DFT results

compound & system & method & remark & result \\
\hline
amorphous In-Ga-Zn-O (In:Ga:Zn = 4:1:1) & O atom (bonded to 2 In and 1 Ga; 1.60 Å from the defect) at interstitial H (charge +1; as a hydroxyl; nearest metals In at 2.5 Å, In at 2.6 Å, In at 2.6 Å, In at 2.7 Å and Ga at 2.8 Å) & LAK on r2SCAN geometries & such values missed their lab check; a learned potential made the glass & ¹⁷O C_Q 2.38 MHz \\
amorphous In-Ga-Zn oxide (In:Ga:Zn = 2:3:1) & O atom (bonded to 2 In and 1 Ga at 1.84 to 2.17 Å), defect-free, quenched sample 8 & r2SCAN & such values missed their lab check; a learned potential made the glass & ¹⁷O C_Q 6.39 MHz; EFG asymmetry parameter η 0.35 \\